TiN (Fm-3m, no. 225), Ag impurity, rich limits set by the pure elements or spontaneous vacancies, ignoring other compounds / PBEsol on r2SCAN geometries (remark: the same calculation in r2SCAN missed its lab check) / equilibrium activation energy Q for diffusion via Ti vacancies in the Ti-rich limit, measured from its lowest-energy site: 5.95 eV / equilibrium activation energy Q for diffusion via N vacancies in the Ti-rich limit, measured from its lowest-energy site: 3.51 eV / equilibrium activation energy Q for diffusion via Ti vacancies in the N-rich limit, measured from its lowest-energy site: 3.41 eV / equilibrium activation energy Q for diffusion via N vacancies in the N-rich limit, measured from its lowest-energy site: 11.12 eV
Ti5Si3 (P63/mcm, no. 193), Co impurity, rich limits set by the pure elements or spontaneous vacancies, ignoring other compounds / RPBE on r2SCAN geometries (remark: the same calculation in r2SCAN missed its lab check) / equilibrium activation energy Q for diffusion via Ti vacancies in the Ti-rich limit, measured from its lowest-energy site: 6.04 eV / equilibrium activation energy Q for diffusion via Ti vacancies in the Si-rich limit, measured from its lowest-energy site: 3.86 eV
TiB2 (P6/mmm, no. 191), W impurity, rich limits set by the pure elements or spontaneous vacancies, ignoring other compounds / RPBE on r2SCAN geometries (remark: the same calculation in r2SCAN missed its lab check; may not be converged with the cell's size; this route is in doubt) / equilibrium activation energy Q for diffusion via Ti vacancies in the Ti-rich limit, measured from its lowest-energy site: 11.81 eV / equilibrium activation energy Q for diffusion via Ti vacancies in the B-rich limit, measured from its lowest-energy site: 8.71 eV
Ti2N (P42/mnm, no. 136), Ni impurity, rich limits set by the pure elements or spontaneous vacancies, ignoring other compounds / optB86b-vdW on r2SCAN geometries (remark: the same calculation in r2SCAN missed its lab check) / equilibrium activation energy Q for diffusion via Ti vacancies in the Ti-rich limit, measured from its lowest-energy site: 6.28 eV / equilibrium activation energy Q for diffusion via Ti vacancies in the N-rich limit, measured from its lowest-energy site: 3.51 eV